According to PBE0-D3(BJ)/SMD//B3LYP-D4, Si–O scission by 2 HF(aq) in the Si(OH)F2-OSiH3 cluster representing SiO2 (explicit solvation by 3 extra waters, 1 molar etchant in preassociated form, associative channel) (remark: this method missed its lab check) has a Gibbs energy of the fourth intermediate relative to the separated reactants (adduct, 25 °C) of 14.8 kJ/mol, a Gibbs energy of the fifth intermediate relative to the separated reactants (adduct, 25 °C) of -1.8 kJ/mol, a Gibbs energy of the sixth transition state relative to the separated reactants (Si-O breaks and H transfer, 25 °C) of 27.7 kJ/mol and a Gibbs energy of the product complex relative to the separated reactants (25 °C) of 1.3 kJ/mol.

At the PBE0-D3(BJ)/SMD//B3LYP-D4 level, the silicon nitride wet-etch step in which H2O cleaves the Si-N bond of the model cluster Si(NH2)2F-NHSiH3 in aqueous solution (associative pathway in pure water, 4 extra explicit H2O) (remark: this method missed its lab check) shows a Gibbs energy of the fourth intermediate relative to the separated reactants (adduct, 25 °C) of 25.2 kJ/mol, a Gibbs energy of the fifth intermediate relative to the separated reactants (adduct, 25 °C) of 9.4 kJ/mol, a Gibbs energy of the sixth transition state relative to the separated reactants (Si-N breaks, 25 °C) of 21.3 kJ/mol and a Gibbs energy of the product complex relative to the separated reactants (25 °C) of -57.3 kJ/mol.